PBEsol+DMFT run on B2 iron monoaluminide, +0.8% equibiaxial strain in (111) finished: largest long-lived d-shell local moment in the paramagnetic state = 0.600 μB, largest unscreened (instantaneous) d-shell local moment = 1.737 μB, quasiparticle mass renormalisation = 1.741
PBEsol+DMFT run on tetragonal Fe-Co-Pt compound Fe3Co3Pt2 in P4mm finished: largest long-lived d-shell local moment in the paramagnetic state = 2.440 μB, largest unscreened (instantaneous) d-shell local moment = 2.719 μB
PBEsol+DMFT run on rhombohedral Mn4GaGe3 (manganese gallium germanide) in R3, +1.2% equibiaxial strain in (10-10) finished: largest long-lived d-shell local moment in the paramagnetic state = 1.583 μB, largest unscreened (instantaneous) d-shell local moment = 2.448 μB, quasiparticle mass renormalisation = 3.349
PBEsol+DMFT run on Pt4Mn3Fe in I4/mmm (remark: not the ground state) finished: largest long-lived d-shell local moment in the paramagnetic state = 3.787 μB, largest unscreened (instantaneous) d-shell local moment = 3.911 μB
PBEsol+DMFT run on orthorhombic Sr-Ni-Ag compound Sr2Ni3Ag4 in Fmmm finished: largest long-lived d-shell local moment in the paramagnetic state = 0.193 μB, largest unscreened (instantaneous) d-shell local moment = 0.944 μB, quasiparticle mass renormalisation = 1.547
PBEsol+DMFT run on orthorhombic TaTiMn4B2 (tantalum titanium manganese boride) in Amm2, +2.4% strain applied along the [100] axis finished: largest long-lived d-shell local moment in the paramagnetic state = 0.456 μB, largest unscreened (instantaneous) d-shell local moment = 1.976 μB, quasiparticle mass renormalisation = 1.470
PBEsol+DMFT run on tetragonal ZrRu2N (zirconium ruthenium nitride) in P4/nmm, using the ZrNb2N cell parameters finished: largest long-lived d-shell local moment in the paramagnetic state = 0.515 μB, largest unscreened (instantaneous) d-shell local moment = 1.683 μB, quasiparticle mass renormalisation = 1.574
PBEsol+DMFT run on tetragonal Co-Ag-Al compound Co2Ag3Al3 in P4/mmm, at a pressure of 5 GPa finished: largest long-lived d-shell local moment in the paramagnetic state = 0.350 μB, largest unscreened (instantaneous) d-shell local moment = 1.364 μB, quasiparticle mass renormalisation = 1.625